We ran DFT (r2SCAN) on Fe substituting for Cr (14-fold site) in V4MoCr3 [Pmmm] (1 in 12) and found that its lattice parameter a is 2.943 Å, its b-axis lattice constant is 4.171 Å, its cell length c is 8.257 Å, its average of the 14 shortest interatomic distances from the doping site is 2.706 Å and its ΔV$_{atom}$/V$_{atom}$ is -0.396 %.
We ran hybrid DFT (HSE06) on the (001) surface of Cu$_2$Al [I4$_1$/amd] (5.6 Å slab) (remark: doubtful: it includes the strain energy of another functional's geometry) and found that its surface energy is 1.5 J/m².
We ran WC on N-site C in Ba$_3$Si$_6$N$_2$O$_{12}$ [P$\bar{3}$] (1 of 4 replaced) (remark: doubtful: it includes the strain energy of another functional's geometry) and found that its substitution energy is 4.5 eV.
We ran GFN1-xTB (tight binding) on Ti2TaNbSe8 [Cm] and found that its theoretical bandgap energy is 0.0 eV.